Calculated properties

Crystal  Symmetry  Case  Method  Remark  Result
a single Ru adatom on Ru(0001) with Mn in a quarter of its top layer  -  -  DFT (PBEsol)  not checked against measurements; the added element's arrangement is assumed  hopping diffusion barrier in the easiest direction 0.598 eV
gas-phase dissociative ionization e⁻ + CH2NHMe → NHMe + CH2⁺ + 2 e⁻  -  parent molecule: methylaminomethyl radical  PBE0-D3(BJ)//ωB97X-D3(BJ)  not checked against measurements  thermochemical threshold energy at 0 K 14.70 eV
calcium fluoride  Fm-3m, no. 225  point defect Ge_{Ca}, Δμi = 0 for all elements, relative to the elemental phases  r2SCAN with HSE06 band edges  not checked against measurements  formation energy with Fermi level in mid gap 6.93 eV; most stable charge with Fermi level in mid gap 0.00 e
boron nitride  F-43m, no. 216  γ-line for a rigid shift of 1/2[1-10] on the (111) plane, on the shuffle plane, 3% out-of-plane compression, constant-stress work term included  PBEsol on r2SCAN geometries  not checked against measurements  unstable stacking fault energy (also relaxed sideways) 7170 mJ/m²
interstitial F in amorphous InGaZnO4 of low density (5.24 g/cm³)  -  at a site where it rests at charge -1 as a fluoride ion, with F bonded to Ga at 2.00 Å, In at 2.13 Å, Fermi level at the conduction band minimum, against ½F2  HSE06 hybrid DFT  a learned potential made the glass; not checked against measurements; one site in one model  formation energy (charge -1) -3.48 eV
uncovered (111) face of rhodium  -  C atom (in C4H4S; bonded to H and 2 C, and to Rh of the surface; one of 2 alike) of reacted thiophene (rearranged), surface coverage 1.01 nm⁻²  PBEsol ΔSCF on r2SCAN+rVV10 geometries  its lab check passed, but had no case like this; other products may be lower  core-level C 1s binding energy (from the Fermi level, calibrated to one measured line) 284.21 eV
indium zinc oxide (amorphous, 1 In per 5 Zn)  -  In atom (bonded to 6 O at 2.06 to 2.27 Å), undefected host, quenched structure no. 1  LAK on r2SCAN geometries  such values missed their lab check, which had only other elements; a learned potential made the glass  quadrupole coupling C_Q of ¹¹⁵In -187 MHz
Ge-Ge bond cleavage in GeH(GeH3)(OH)-GeH3 (a cluster model of germanium) by OH⁻ in aqueous solution  -  extra explicit waters: 3, etchant: 1 M, mechanism: associative  ωB97M-V/SMD//B3LYP-D4  this method missed its lab check; the change with temperature is unreliable; ωB97M-V's barriers for Ge and SiGe are far above those from measured etch rates  Gibbs energy barrier at 80 °C (largest rise from the reactants or any minimum reached first) 88.7 kJ/mol; log10 of the Eyring rate per bond in s⁻¹ (80 °C, 1 mol/L of etchant) -0.3
a free-standing (100) film of 10 cation layers cut from rutile (P42/mnm) SnO2  -  bare  r2SCAN+rVV10  not checked against measurements  mean bond length of O bound to 2 cations (at the surface) 2.00 Å; mean Bader charge of O bound to 2 cations (at the surface) -1.16 e; mean bond length of O bound to 3 cations (at the surface) 2.10 Å; mean Bader charge of O bound to 3 cations (at the surface) -1.27 e
tungsten  Im-3m, no. 229  vacancy-mediated migration of titanium, substitutional on the W site, paired with V_W  optB86b-vdW on r2SCAN geometries  not checked against measurements  migration barrier (in all three dimensions) 1.81 eV; top of the highest hop in which the guest moves (above the lowest guest-vacancy pair) 1.36 eV; solute-vacancy binding energy (positive if they attract) -0.08 eV
clean Si(001)-2×1, strained by +1.5% in its plane  -  reaction Al (second layer) + Si (top layer) → Al (top layer) + Si (second layer) (direct exchange between the top two layers; the two bonded atoms swap places directly, with no adatom or vacancy to help), 2.44 nm² cell  r2SCAN+rVV10  not checked against measurements; a bare dimer is flat rather than buckled in some state; on this stretched face a flat dimer may be lower  reaction energy -0.41 eV; reaction energy (to the product, at the best site found) -0.59 eV
gaseous pentakis(dimethylamido)tantalum (Ta(NMe2)5)  -  C atom (bonded to 3 H and N; one of 10 alike), isolated molecule  r2SCAN on r2SCAN+rVV10 geometries  -  Bader charge of C (ground state) 0.42 e; Bader charge of C (with the core hole, counting its charge) -0.72 e; range of the initial-state C 1s shifts over the like atoms (highest less lowest) 0.35 eV
Σ3 (552)/(112) ATGB with a [1-10] tilt axis in bcc-Nb  -  -  DFT (PBEsol)  not checked against measurements  work of separation 3.91 J/m²
clean RuAl(110) slab  -  N atom (bonded to 2 C and Si) of intact adsorbed SiH3(NEt2), surface coverage 1.00 nm⁻²  r2SCAN on r2SCAN+rVV10 geometries  at best metastable, as a reacted form is lower  Bader charge of N (ground state) -1.55 e; Bader charge of N (with the core hole, counting its charge) -1.36 e; adsorbate's gain of Bader electrons with the core hole (which overstates the charge transfer) 0.38
O-loss channel forming IrOCl⁻ in DEA to gaseous IrO2Cl  -  -  ωB97M-V//ωB97X-D3(BJ)  not checked against measurements; unsure, as CCSD(T) disagrees; a ground state's spin is unsure  thermochemical threshold energy at 0 K 1.87 eV
amorphous In-Ga-Zn-O (In:Ga:Zn = 1:4:1)  -  O atom (bonded to 1 In and 2 Ga; 3.65 Å from the defect) at interstitial H (charge -1; as a hydroxyl; nearest metals Ga at 2.4 Å, Zn at 2.6 Å, In at 2.8 Å, In at 2.9 Å and Ga at 3.2 Å)  HSE06 on r2SCAN geometries  such values missed their lab check; a learned potential made the glass; metals trap two of the electrons, and in HSE06 such forms are almost never as stable as charge +1  quadrupole coupling C_Q of ¹⁷O 4.81 MHz
Al8Mo3  C2/m  Al-Mo divacancy, cell with β = 101°  r2SCAN meta-GGA  not checked against measurements; a lower path may exist; uses lower magnetic states in which it wasn't relaxed  migration volume (along b) 4.0 Å³; Vineyard attempt frequency (along b) 52 THz; magnitude of the saddle's imaginary frequency (along b) 1.5 THz
epitaxial Hf film lattice-matched in plane to bare Ti-terminated TiN(111)  -  -  rev-vdW-DF2  the same calculation in r2SCAN+rVV10 missed its lab check on wetting; the slab's magnetism may be an artefact  energy per atom to add monolayer 1 from the unstrained bulk metal (negative if it wets) -0.09 eV; energy per atom to add monolayer 2 from the unstrained bulk metal 0.13 eV; energy per atom to add monolayer 3 from the unstrained bulk metal 0.13 eV; change in surface energy from the first monolayer, against the bulk metal -0.18 J/m²; binding energy per atom of the first monolayer against free atoms (positive if bound) 6.57 eV
dissociative ionization of gaseous C5F12 into CF3CF2CFCF2CF3 + F⁺ + 2 e⁻ by electron impact  -  parent molecule: perfluoropentane  ωB97M-V//ωB97X-D3(BJ)  -  thermochemical threshold energy at 0 K 22.27 eV
amorphous In-Ga-Zn-O (In:Ga:Zn = 1:3:6)  -  Ga atom (bonded to 4 O; 3.27 Å from the defect) at an O vacancy (charge 0; the missing O was bonded to 1 In and 2 Zn; nearest metals Zn at 1.6 Å, Zn at 1.7 Å, In at 1.9 Å, Zn at 3.0 Å and Zn at 3.0 Å)  r2SCAN meta-GGA  not checked against measurements; a learned potential made the glass; with the core hole its sign may differ  initial-state Ga 1s binding-energy shift (relative to its element's mean in the defect-free film) -0.11 eV; initial-state Ga 1s binding-energy shift (relative to the same atom without the defect) 0.16 eV
H2O2-mediated oxidation of the Si–Si bond of SiH(GeH3)(SiH3)-SiH3 (a molecular model of SiGe) in water  -  etchant conc. 1 M, 3 added explicit waters, alternate to the lowest path located, single-step oxidation mechanism  PBE0-D3(BJ)/SMD//B3LYP-D4  this method missed its lab check  Gibbs energy barrier at 25 °C (largest rise from the reactants or any minimum reached first) 124.5 kJ/mol
amorphous In-Ga-Zn-O (In:Ga:Zn = 2:1:3)  -  In atom (bonded to 6 O; 3.81 Å from the defect) at interstitial H (charge -1; as H on metal; nearest metals Zn at 1.7 Å, In at 2.0 Å, Zn at 3.0 Å, In at 3.0 Å and Zn at 3.5 Å)  LAK on r2SCAN geometries  such values missed their lab check, which had only other elements; a learned potential made the glass; usually not the lowest form at this charge  quadrupole coupling C_Q of ¹¹⁵In 216 MHz
gas-phase reaction Ba(OtBu)2 → Ba(OtBu) + OtBu  -  -  a collision-limit estimate on r2SCAN-D4//PBE0-D3(BJ)  not checked against measurements  log10 of an upper bound on the high-pressure rate constant in s⁻¹ (200 °C) -23.9; log10 of an upper bound on the high-pressure rate constant in s⁻¹ (300 °C) -16.5; log10 of an upper bound on the high-pressure rate constant in s⁻¹ (400 °C) -11.4
a-SiO2 (4.1 OH/nm²)  -  reaction O-H* + HfI4 → O-HfI3* + HI at a full inhibitor layer of acetic acid (bound by AcOH + OH* → C2H3O2* + H2O; 3.4 per nm²), less one molecule per cell,, A = 1.45 nm² per cell  r2SCAN+rVV10  an unconfirmed saddle; one patch of a glass that a learned potential made; the slab has a lower form  Bader charge of the reacting O atom at the transition state -1.48 e; Bader charge of the reacting H atom at the transition state 0.24 e; Bader charge of the reacting Hf atom at the transition state 2.33 e; Bader charge of the reacting I atom at the transition state -0.26 e
F-43m InAs with [P_As] = 1.1×10²¹ cm⁻³ (6.25% of As sites)  -  neutral dopant in a periodic supercell, lattice parameters fixed at undoped r2SCAN+rVV10 values, -43m site symmetry  r2SCAN meta-GGA  not checked against measurements  mean nearest-neighbor distance of P 2.574 Å; displacement of P from the lattice site 0.00 Å; mean nearest-neighbor distance of the replaced atom in the undoped host 2.634 Å
dissociative electron capture by gaseous WHF4 to give WF4 + H⁻  -  -  r2SCAN-D4//ωB97X-D3(BJ)  not checked against measurements  thermochemical threshold energy at 0 K 1.75 eV
Mo(CO)5* → Mo(CO)4* + CO* on Si-terminated Mo3Si(110)  -  -  harmonic transition-state theory on r2SCAN+rVV10//rev-vdW-DF2  the same calculation in rev-vdW-DF2 missed its lab check on barriers; the saddle is mainly another motion than the bond's breaking  log10 of the backward rate constant in s⁻¹ (300 °C, per site at unit coverages) 1.8
slab model of the orthorhombic Pca21 Hf0.5Zr0.5O2 (101) surface (free-standing, 8 cation layers)  -  alternating hafnium and zirconium planes, polar direction c, 1 by 2 cell of area 74 Å² in which the positive face gains 3 OH⁻ and the negative face gains 3 H⁺  r2SCAN+rVV10  not checked against measurements  mean bond length of O bound to 2 cations (at the polarization's positive face) 2.02 Å; mean Bader charge of O bound to 2 cations (at the polarization's positive face) -1.28 e; mean bond length of O bound to 3 cations (at the polarization's positive face) 2.18 Å; mean Bader charge of O bound to 3 cations (at the polarization's positive face) -1.32 e; mean bond length of OH bound to 2 cations (at the polarization's positive face) 2.22 Å; mean Bader charge of OH bound to 2 cations (at the polarization's positive face) -0.70 e
the gas-phase dissociation SiH3CH2SiH2Me⁺ → SiH3CH2SiH2 + CH3⁺  -  parent molecule: 1,3-disilabutane  ωB97M-V//ωB97X-D3(BJ)  not checked against measurements  dissociation energy at 0 K 3.97 eV
Ni3Sn  Pmmn, no. 59  cell chosen so that a < b  PBEsol + Boltzmann transport  the same calculation in r2SCAN missed its lab check  electron mean free path at 295 K, as ρλ over the phonon-limited resistivity (along a) 13.3 nm; electron mean free path at 295 K, as ρλ over the phonon-limited resistivity (along b) 14.2 nm; electron mean free path at 295 K, as ρλ over the phonon-limited resistivity (along c) 13.4 nm; current-weighted electron mean free path at 295 K (along a) 14.3 nm; current-weighted electron mean free path at 295 K (along b) 14.9 nm; current-weighted electron mean free path at 295 K (along c) 14.3 nm
wurtzite-structure Al0.75Sc0.25N containing 8.33 at.% magnesium and 8.33 at.% zirconium relative to total cations  -  σ = 0, single SQS configuration, Al28Sc12Zr4Mg4N48  r2SCAN+rVV10  -  mean Born effective charge of Al (perpendicular to c) 2.64 e; mean Born effective charge of Al (along c) 2.77 e; mean Born effective charge of Zr (perpendicular to c) 3.84 e; mean Born effective charge of Zr (along c) 4.26 e; mean Born effective charge of Sc (perpendicular to c) 3.01 e; mean Born effective charge of Sc (along c) 3.31 e
zinc-blende ZnS(110), with one H2S for each top Zn, a third of them split into SH and H  -  reaction S-H* + MoO2Cl2 → S-MoO2Cl* + HCl (first ligand exchange), A = 1.22 nm² per surface cell  RPBE//r2SCAN+rVV10  r2SCAN+rVV10 missed its lab check on barriers; the reference surface relaxed to a lower form  activation barrier (from the adsorbed state) 0.74 eV; transition-state energy (relative to the separated reactants) 0.95 eV; reverse barrier (from the adsorbed products) 0.48 eV; overall barrier (largest rise from any state to a later one, desorption included) 0.95 eV